{"compound": "Ba2LaRuO6", "space_group": "R-3", "system": "+1.5% biaxial strain in the (0001) plane", "method": "SevenNet-0 (machine-learned potential)", "remark": "not the ground state", "energy relative to the unstrained cell [meV/atom]": 3.608, "mean in-plane stress, positive in tension [GPa]": 2.423}
{"compound": "AlBN2", "space_group": "No. 115", "system": "+1.5% biaxial strain in the (110) plane, other dimensions held", "method": "DFT-LDA", "energy relative to the unstrained cell [meV/atom]": 7.101, "mean in-plane stress, positive in tension [GPa]": 9.309}
{"compound": "Co2Fe3", "space_group": "C2/m", "system": "+2.4% biaxial strain in the (001) plane", "method": "PET-OMat-S (machine-learned potential)", "energy relative to the unstrained cell [meV/atom]": 14.28, "mean in-plane stress, positive in tension [GPa]": 8.074}
{"compound": "nickel disilicide", "space_group": "No. 225", "system": "+3.6% biaxial strain in the (111) plane, other dimensions held", "method": "GFN1-xTB (tight binding)", "energy relative to the unstrained cell [meV/atom]": 23.36, "mean in-plane stress, positive in tension [GPa]": 6.228}
{"compound": "Li2Ga2Se3Te", "space_group": "No. 5", "system": "+2% biaxial strain in the (010) plane, other dimensions held", "method": "r²SCAN", "energy relative to the unstrained cell [meV/atom]": 5.106, "mean in-plane stress, positive in tension [GPa]": 1.570}
{"compound": "kesterite CZTSe", "space_group": "No. 82", "system": "-3% uniaxial strain along [001]", "method": "GGA-PBEsol", "energy relative to the unstrained cell [meV/atom]": 2.729, "uniaxial stress, positive in tension [GPa]": -1.250}
{"compound": "MgZn4Se5", "space_group": "I-4m2", "system": "-1.5% biaxial strain in the (001) plane", "method": "PET-MAD-S 1.6 (machine-learned potential)", "energy relative to the unstrained cell [meV/atom]": 2.518, "mean in-plane stress, positive in tension [GPa]": -1.166}
{"compound": "CsCdTlCl6", "space_group": "P312", "system": "+1.5% biaxial strain in the (0001) plane", "method": "MACE-MPA-0 (machine-learned potential)", "energy relative to the unstrained cell [meV/atom]": 1.581, "mean in-plane stress, positive in tension [GPa]": 0.461}
{"compound": "rock-salt strontium oxide", "system": "+1.6% biaxial strain in the (001) plane, other dimensions held", "method": "r²SCAN", "energy relative to the unstrained cell [meV/atom]": 5.992, "mean in-plane stress, positive in tension [GPa]": 3.330}
{"compound": "La3LuO6", "space_group": "No. 156", "system": "+3.6% uniaxial strain along [0001]", "method": "GGA-PBEsol", "energy relative to the unstrained cell [meV/atom]": 6.072, "uniaxial stress, positive in tension [GPa]": 3.633}
{"compound": "D019 WCo3", "system": "-2% uniaxial strain along [0001]", "method": "PET-OMat-S (machine-learned potential)", "energy relative to the unstrained cell [meV/atom]": 6.522, "uniaxial stress, positive in tension [GPa]": -9.101}
{"compound": "Sb2SSeTe", "space_group": "No. 11", "system": "+3% biaxial strain in the (010) plane", "method": "MACE-MPA-0+D3(BJ) (machine-learned potential)", "energy relative to the unstrained cell [meV/atom]": 8.024, "mean in-plane stress, positive in tension [GPa]": 1.382}